First-principles data

* Ti₅Si₃(101̄0) [P6₃/mcm] on a Bi₄Ge₃O₁₂(110) [I4̄3d] substrate: r2SCAN+rVV10 with HSE06 band edges (remark: this method failed a lab check: a barrier's change between two metals on one substrate) n-type barrier height 1.37 eV
* tetragonal AuAgRb₂Cl₆ [I4/mmm, no. 139]: r2SCAN+rVV10 shifted to the HSE06 gap coefficient of direct absorption for 589 nm light 36 per μm
* monoclinic Pt₃PdRh₄ [C2/m, no. 12]: r²SCAN elastic stiffness constant C25 2.2 GPa
* rhombohedral NbHgCs₂Br₆ [R3̄m, no. 166]: r2SCAN+rVV10 Bader volume averaged over Cs sites 38.3 Å³, Bader volume averaged over Hg sites 43.9 Å³, Bader volume averaged over Nb sites 13.3 Å³, Bader volume averaged over Br sites 37.2 Å³
* monolayer BiOCl on Bi(01-12): r2SCAN+rVV10 height of the monolayer above the substrate surface 3.337 Å, VL shift on addition of the two-dimensional layer 0.252 eV
* Ba2DySbO6 [Fm-3m], O vacancy: DD-RSH-CAM (remark: further charges may be stable; 4f levels left out) (0/2+) CTL above the VBM 3.73 eV, (0/2+) CTL below the CBM 3.34 eV
* Bi7Ta3O18 [P1], interstitial O: r2SCAN with HSE06 band edges (remark: further charges may be stable) unpaired electron number in the q = 0 state 0.00, unpaired electron number in the q = -1 state 1, unpaired electron number in the q = -2 state 0.00
* 2D heterostructure MoSe₂/GeBi₂Te₄: r2SCAN+rVV10 with HSE06 band edges (remark: this method failed a lab check: barrier for holes) VBM of GeBi₂Te₄ relative to MoSe₂ 0.298 eV
* monoclinic BaPtP₂O₈ [C2/m, no. 12], at a temperature of 300 K: r²SCAN median lifetime of heat-carrying phonons along the direction of lowest thermal conductivity 3.9 ps
* tetragonal Zn₆Au₂Sr [P4/mmm, no. 123]: r²SCAN unsigned quadrupole coupling constant (QCC) of Au 204 MHz, highest ν_NQR(Au) 102 MHz
* FeO(O2)(SO4) [P-1]: r2SCAN+rVV10 net magnetic moment μ 0.22 μB/atom
* trigonal OsNiAcO₆ [P312, no. 149]: r2SCAN+U actinium electric field gradient (V_zz) -2.75 ×10²¹ V/m², asymmetry parameter of the electric field gradient at Ac 0.00